scandium gallium sulfide ScGaS3 [P31c], (10-10)-oriented surface
functional: r²SCAN+rVV10
ionisation energy: 5.95 eV

OsIr3Sb3Te2S3 [R3]
functional: HSE06
computed energy band gap: 1.38 eV

RbBa4CuTa2Nb4O20 [Pm]
functional: r2SCAN
mean atomic volume: 15.4 Å^3/atom

magnesium zinc oxide MgZnO2 [I41/amd], start: r²SCAN
functional: GW (G0W0@r²SCAN)
computed energy band gap: 4.51 eV
experimental value: Mg0.5Zn0.5O (alloy): band gap = 4.5 eV (film)

Nb-Rh-Ga compound Nb6RhGa [Pm-3]
functional: r2SCAN
ΔEf: -0.29 eV atom⁻¹

PbMg2ZrO6 [R-3], (10-17) surface
functional: r2SCAN
E_surf: 1.28 J m⁻²

Ni4GeO6 [Pmma]
functional: r²SCAN+U
elastic shear modulus: 87 GPa
elastic modulus: 226 GPa

calcium lead magnesium oxide CaPb2MgO6 [R3], neutral V_O, O-rich chemical potentials
functional: r2SCAN
E_form: 2.15 eV

ZnGeTe2 [P3m1]
functional: r²SCAN+rVV10
calculated density: 5.87 g/cm³
signed distance to the hull of all other phases (positive above): 44 meV atom⁻¹
E_coh per atom: 2.95 eV atom⁻¹

chromium silicide Cr2Si [I4/mcm], (321)-oriented surface
functional: r2SCAN
E_surf: 1.90 J m⁻²

lithium iron vanadium oxide LiFeVO4 [Pnma]
functional: r²SCAN+U
elastic shear modulus: 27 GPa
elastic modulus: 72 GPa

calcium hafnium tin sulfide CaHf2SnS6 [C2/m]
functional: HSE06
computed minimum vertical gap between the valence and conduction bands: 2.18 eV